Computed values

| Compound | System | Functional | Remark | Harmonic Gibbs free energy of adsorption at 10 Pa and 200 °C [eV] | Harmonic Gibbs free energy of adsorption at 10 Pa and 300 °C [eV] | Harmonic Gibbs free energy of adsorption at 10 Pa and 400 °C [eV] |
|---|---|---|---|---|---|---|
| Al(CH3CH(CH2)CH3)2F adsorbed on the Al-terminated γ-TiAl(110) surface | - | rev-vdW-DF2 | this method missed its lab check on binding energies | -0.23 | 0.07 | 0.37 |
| AlH(CH3)I surface species on an Al3Ti(110) slab with aluminum termination | - | rev-vdW-DF2 | this method missed its lab check on binding energies | -0.58 | -0.31 | -0.05 |
| CH3CCH adsorbate on IrSi(011) with Si termination, indexed with axes b < a < c | - | rev-vdW-DF2 | this method missed its lab check on binding energies | -0.78 | -0.51 | -0.24 |
| Al(N(CH3)2)2Cl/RuAl(100) (Al-terminated) | - | RPBE//rev-vdW-DF2 | the same calculation in rev-vdW-DF2 missed its lab check on binding energies | 0.03 | 0.36 | 0.69 |
| atomic I adsorbate/CoSi(100) (mixed Co/Si termination) | - | RPBE//rev-vdW-DF2 | the same calculation in rev-vdW-DF2 missed its lab check on binding energies | -1.21 | -1.00 | -0.80 |
| TaCl4 adsorbed on Si-terminated TaSi2(10-12) | - | RPBE//rev-vdW-DF2 | the same calculation in rev-vdW-DF2 missed its lab check on binding energies; some starts fell apart, so it may be short-lived | 0.53 | 0.82 | 1.11 |
| Al(CH3CH(CH2)CH3)2(EtCp) adsorbed on Al/Co-terminated CoAl(110) | - | r²SCAN+rVV10//rev-vdW-DF2 | the same calculation in rev-vdW-DF2 missed its lab check on binding energies; the program warned about an electronic state; the slab's lower magnetic state isn't used | -2.00 | -1.66 | -1.32 |
| adsorbed SiCl3OC(CH3)(CHC(CH3)(O)) on PtSi(011) (Si termination, lattice parameters b < a < c) | - | optB88-vdW//rev-vdW-DF2 | the same calculation in rev-vdW-DF2 missed its lab check on binding energies; a lower, chelated state may have been missed | -1.19 | -0.88 | -0.58 |
| Ru(chd)(CO)3 adsorbed on Ru(10-11) | chd: 1,3-cyclohexadiene | rev-vdW-DF2 | this method missed its lab check on binding energies; some starts fell apart, so it may be short-lived | -3.04 | -2.71 | -2.39 |
| adsorbed AlHF2 on W(110) | - | optB88-vdW//rev-vdW-DF2 | the same calculation in rev-vdW-DF2 missed its lab check on binding energies | -1.17 | -0.92 | -0.67 |
| CoCl2 adsorbed on Co/Si-terminated CoSi2(110) | - | RPBE//rev-vdW-DF2 | the same calculation in rev-vdW-DF2 missed its lab check on binding energies | -0.89 | -0.61 | -0.34 |
| CH3C(CH2)OH on Si-terminated MnP-type RhSi(011), axes b < a < c | - | rev-vdW-DF2 | this method missed its lab check on binding energies | 0.15 | 0.41 | 0.67 |
| C6H6 bound to the silicon-terminated (10-11) face of hexagonal-phase MoSi2 | - | optB88-vdW//rev-vdW-DF2 | the same calculation in rev-vdW-DF2 missed its lab check on binding energies | 0.50 | 0.71 | 0.92 |
| SiBrI3 surface species on a Mo3Si(110) slab with silicon termination | - | RPBE//rev-vdW-DF2 | the same calculation in rev-vdW-DF2 missed its lab check on binding energies | 0.51 | 0.79 | 1.06 |
| CH3F on Ni/Si-terminated NiSi(111) | - | r²SCAN+rVV10//rev-vdW-DF2 | the same calculation in rev-vdW-DF2 missed its lab check on binding energies | 0.69 | 0.88 | 1.07 |
| CH3CHCH2 adsorbed on Ni-terminated δ-Ni2Si(100) (axes b < a < c) | - | rev-vdW-DF2 | this method missed its lab check on binding energies | -0.10 | 0.15 | 0.40 |
| HI adsorbed on Mo(321) | - | r²SCAN+rVV10//rev-vdW-DF2 | the same calculation in rev-vdW-DF2 missed its lab check on binding energies | 0.02 | 0.24 | 0.46 |
| AlHBr2 surface species on an Al3Ta(110) slab with aluminum termination | - | RPBE//rev-vdW-DF2 | the same calculation in rev-vdW-DF2 missed its lab check on binding energies | -0.26 | 0.01 | 0.27 |
| N2O adsorbed on Cu(111) | - | r²SCAN+rVV10//rev-vdW-DF2 | the same calculation in rev-vdW-DF2 missed its lab check on binding energies | 0.75 | 0.94 | 1.13 |
| adsorbed SiH(CH3)3 on Co(0001) | - | optB88-vdW//rev-vdW-DF2 | the same calculation in rev-vdW-DF2 missed its lab check on binding energies; some starts fell apart, so it may be short-lived | 0.57 | 0.78 | 0.99 |
| Al(C2H5)2Br on Al/Sc-terminated Al3Sc(111) | - | RPBE//rev-vdW-DF2 | the same calculation in rev-vdW-DF2 missed its lab check on binding energies; some starts fell apart, so it may be short-lived | 0.79 | 1.06 | 1.33 |
| AlH2Cl adsorbed on Al-terminated θ-CuAl2(001) | - | r²SCAN+rVV10//rev-vdW-DF2 | the same calculation in rev-vdW-DF2 missed its lab check on binding energies | -0.79 | -0.54 | -0.28 |
| adsorbed iodine atom on HfSi(210) with Si termination (unit cell with b < c < a) | - | r²SCAN+rVV10//rev-vdW-DF2 | the same calculation in rev-vdW-DF2 missed its lab check on binding energies | -2.00 | -1.80 | -1.59 |
| HCN adsorbed on Sc/Si-terminated ScSi(010) (axes c < a < b) | - | optB88-vdW//rev-vdW-DF2 | the same calculation in rev-vdW-DF2 missed its lab check on binding energies | -0.68 | -0.43 | -0.19 |
| CH3CH(CH3)NCCH2 surface species on a NiSi2(111) slab with silicon termination | - | optB88-vdW//rev-vdW-DF2 | the same calculation in rev-vdW-DF2 missed its lab check on binding energies | -0.73 | -0.42 | -0.11 |
| adsorbed IrF6 on Ir(111) | - | rev-vdW-DF2 | this method missed its lab check on binding energies | -1.12 | -0.88 | -0.64 |
| adsorbed SiH2(CH3)2 on Ni(111) | - | r²SCAN+rVV10//rev-vdW-DF2 | the same calculation in rev-vdW-DF2 missed its lab check on binding energies; some starts fell apart, so it may be short-lived | 0.69 | 0.90 | 1.11 |
| CHCOH adsorbed on Rh(211) | - | RPBE//rev-vdW-DF2 | the same calculation in rev-vdW-DF2 missed its lab check on binding energies | -1.35 | -1.06 | -0.78 |
| (CH3)3CNH2 adsorbed on N-terminated ε-TaN(10-11) | - | RPBE//rev-vdW-DF2 | the same calculation in rev-vdW-DF2 missed its lab check on binding energies | 0.29 | 0.55 | 0.81 |
| CH2CCH2* on Si-terminated t-WSi2(112) | - | RPBE//rev-vdW-DF2 | the same calculation in rev-vdW-DF2 missed its lab check on binding energies | 0.09 | 0.37 | 0.64 |
| adsorbed PtO on Pt(111) | - | r²SCAN+rVV10//rev-vdW-DF2 | the same calculation in rev-vdW-DF2 missed its lab check on binding energies | -2.96 | -2.70 | -2.45 |
| AlH2(CH2CHCH2) on Al/Ni-terminated NiAl(110) | - | rev-vdW-DF2 | this method missed its lab check on binding energies | -0.76 | -0.49 | -0.22 |